formula; system; method; remark; result
amorphous HfO2 with 6.7×10¹⁴ OH/cm²; reaction OH* + Hthd → thd* + H2O (Hthd = 2,2,6,6-tetramethyl-3,5-heptanedione (enol)), 2.39 nm² cell, gas at 10 Pa; transition-state theory on ωB97M-V//r²SCAN+rVV10; "r2SCAN+rVV10 missed its lab check on sticking probabilities; no saddle was found; one patch of a glass that a learned potential made; other bonds change too; with estimated vibrations"; "log10 of the net rate per site in s⁻¹ at 150 °C, for this reaction in the absence of competing ones 4.0; log10 of the net rate per site in s⁻¹ at 250 °C, for this reaction in the absence of competing ones 4.2; log10 of the net rate per site in s⁻¹ at 350 °C, for this reaction in the absence of competing ones 4.2; log10 of the net rate per site in s⁻¹ at 450 °C, for this reaction in the absence of competing ones 4.2"
the aqueous cleavage of the Ge-O bond of Ge(OH)3-OGe(OH)3 (a cluster model of GeO2) by HF2⁻; 3 further explicit waters, etchant at 1 mol/L, associative path; ωB97M-V/SMD//B3LYP-D4; "this method missed its lab check; the change with temperature is unreliable"; "Δ‡G at 80 °C (greatest increase from the reactants or any preceding local minimum) 32.4 kJ mol⁻¹; lg(k/s⁻¹) per bond from Eyring theory at 80 °C and c(etchant) = 1 mol/L 8.1"
a-InZnO (In:Zn = 1:1); O atom (bonded to 4 Zn at 1.92 to 1.99 Å), defect-free, quenched sample 4; r²SCAN with semicore states; "such values missed their lab check; a learned potential made the glass"; ¹⁷O quadrupolar coupling constant C_Q -1.11 MHz
gaseous TaCl(OEt); name: chloro(ethoxo)tantalum; r²SCAN-D4//ωB97X-D3(BJ); "not checked against measurements; a ground state's spin is unsure"; "IE_v 7.26 eV; IE_ad 6.96 eV; electron affinity at the fixed neutral geometry 0.55 eV; adiabatic electron affinity 0.61 eV; vertical electron detachment energy of the anion 0.82 eV"
HCOOH* dissociation to CHOH* and O* on the Mo(110) surface at a Cp precoverage of 2.3 nm⁻²; 1.75 nm² cell; harmonic transition-state theory on r²SCAN+rVV10//rev-vdW-DF2; "the same calculation in rev-vdW-DF2 missed its lab check on clean surfaces' barriers; the barrier may be too high, as the path starts above the reactants' lowest state; any barrier to entering the layer is left out"; log10 of the reactive sticking probability at 300 °C, assuming no blocking by the layer 0.0
bare (110) face of NiAl; "surface Al atom (bonded to 6 Ni and 2 Al, and to F of the adsorbate; 0.3 Å above the adsorbate-free surface's top heavy atom) beside reacted hexafluorobutadiene (split into 2 × F (on Al) and C4F4 (on Al and Ni)), coverage 1.08 per nm²"; RPBE ΔSCF on r²SCAN+rVV10 geometries; "its lab check passed, but had no case like this; its calibration, in a metal, may not carry over; other products may be lower"; Al 2p3/2 core-level binding energy relative to E_F (calibrated against one experimental peak) 72.66 eV
elementary step SiHCH3* + * → CH3* + SiH* on tetragonal MoSi2(112) with Si termination; -; RPBE//rev-vdW-DF2; -; reaction barrier measured from the adsorbed reactant 1.08 eV
gaseous Al(SH)3; name: tris(sulfanyl)aluminium; binary-encounter-Bethe (BEB) theory on Hartree-Fock orbitals with an ωB97M-V threshold; not checked against measurements; "electron-impact ionization rate constant (Maxwellian EEDF, T_e = 2 eV) 4.8e-16 m³/s; electron-impact ionization rate constant (Maxwellian EEDF, T_e = 3 eV) 3.9e-15 m³/s; electron-impact ionization rate constant (Maxwellian EEDF, T_e = 5 eV) 2.4e-14 m³/s; electron-impact ionization rate constant (Maxwellian EEDF, T_e = 10 eV) 1.2e-13 m³/s"